Calculated properties

α-cristobalite SiO2(101) with 4.9 single silanols per nm², band of the O-H stretch of weakly hydrogen-bonded OH bonded to Si (one mode per cell) at the reacting site after the step O-HfCl3* + H2S → O-HfCl2(SH)* + HCl (earlier: HfCl4 binds at O-H and loses Cl as HCl), 1.6 nm² cell
functional: rev-vdW-DF2
remark: such values missed their lab check in r2SCAN+rVV10; the product may have lower forms
harmonic normal-mode frequency: 3251 cm⁻¹

4H-SiC [P63mc], Sc on Si's site next to Si on C's site, 4H polytype, charge 0, C3v symmetry, local vibrational mode: the only one, 2-fold degenerate, in a phonon gap
functional: r2SCAN
remark: its lab check passed, but had no case like this
mode frequency (harmonic): 649 cm⁻¹

diamond cubic Si [Fd-3m, no. 227], (B_Si–S_Si) defect complex, charge 0, C3v symmetry, local vibrational mode: the only one, 2-fold degenerate
functional: RPBE at r²SCAN's lattice
harmonic wavenumber for a supercell of 64 lattice sites with single-k-point sampling: 712 cm⁻¹

amorphous Si3N4 surface carrying 4.3 × 10¹⁴ NH2/cm² and 4.3 × 10¹⁴ NH/cm², band of the Si-N stretch of NH bonded to two Si (mixed with the rock of NH2 bonded to Si; bend of NH bonded to two Si; one mode per cell), 1.2 nm² cell
functional: PBEsol
remark: such values missed their lab check in r2SCAN+rVV10; one small patch, and a learned potential made the glass; less sure, as it couples to atoms that were held
harmonic normal-mode frequency: 872 cm⁻¹

cubic diamond (C), H_i, charge -1, D3d symmetry, local vibrational mode: the highest of 2
functional: HSE06 at r²SCAN's lattice
remark: rough, as the stretch pulls hard on its neighbours
mode frequency (harmonic): 2333 cm⁻¹

hydroxylated monoclinic HfO2(-111), with 2.3 terminal OH and 2.3 bridging OH per nm², band of the bend of OH bonded to Hf (one mode per cell) at the reacting site before the step O-H* + SiMe3Cl → O-SiMe3* + HCl, 1.3 nm² cell
functional: r²SCAN+rVV10
remark: such values missed their lab check in r2SCAN+rVV10
harmonic normal-mode frequency: 689 cm⁻¹

wurtzite GaN [P63mc], B on Ga's site next to Mg on Ga's site, charge -1, C1 symmetry, local vibrational mode: the highest of 8
functional: HSE06 at r²SCAN's lattice
mode frequency (harmonic): 821 cm⁻¹

Cu2O [Pn-3m, no. 224], N_O, charge -1, Td symmetry, local vibrational mode: the only one, 3-fold degenerate
functional: PBEsol at r²SCAN's lattice
remark: its lab check passed, but had no case like this
mode frequency (harmonic): 693 cm⁻¹

sapphire (Al2O3), (Ga_Al–H_i) defect complex, charge -1, C3 symmetry, local vibrational mode: the 2nd highest of 2, a bend or wag of H across its bonds to Ga and Al, 2-fold degenerate
functional: r2SCAN
mode frequency (harmonic): 1316 cm⁻¹
harmonic frequency with the defect's H replaced by D: 966 cm⁻¹

zinc-blende Si0.5Ge0.5 [F-43m, no. 216], (B_Si–V_Si) defect complex, an ordered alloy, charge -1, Cs symmetry, local vibrational mode: the highest of 3, mainly a stretch of Ge-B
functional: PBEsol at r²SCAN's lattice
remark: another spin is lower in r2SCAN
harmonic wavenumber for a supercell of 64 lattice sites with single-k-point sampling: 558 cm⁻¹

H-covered Ge(111), band of the bend of GeH bonded to three Ge (2 modes per cell) at the reacting site before the step GeH3(g) + H* → GeH4(g) (at a surface Ge atom), 1.2 nm² cell
functional: rev-vdW-DF2
harmonic vibrational frequency (intensity-weighted average): 531 cm⁻¹

gaseous BOF⁻, doublet, anion of: fluorooxoboron
functional: ωB97X-D3(BJ)
remark: the ion is at best metastable
vibrational wavenumber in the harmonic approximation (mode 1 out of 3, lowest first): 480 cm⁻¹
vibrational wavenumber in the harmonic approximation (mode 2 out of 3, lowest first): 838 cm⁻¹
vibrational wavenumber in the harmonic approximation (mode 3 out of 3, lowest first): 1661 cm⁻¹

gaseous P(SH)⁺, doublet, cation of: (sulfanyl)phosphorus
functional: ωB97X-D3(BJ)
vibrational wavenumber in the harmonic approximation (mode 1 out of 3, lowest first): 683 cm⁻¹
vibrational wavenumber in the harmonic approximation (mode 2 out of 3, lowest first): 777 cm⁻¹
vibrational wavenumber in the harmonic approximation (mode 3 out of 3, lowest first): 2604 cm⁻¹

ordered Hf0.5Zr0.5O2 [Pc, no. 7], C_O, polar orthorhombic phase, Hf and Zr in alternate (001) planes, charge +2, at a 4-fold site of O, C1 symmetry, local vibrational mode: the 2nd highest of 2, an asymmetric O-C-Zr stretch
functional: RPBE at r²SCAN's lattice
remark: its lab check passed, but had no case like this
mode frequency (harmonic): 832 cm⁻¹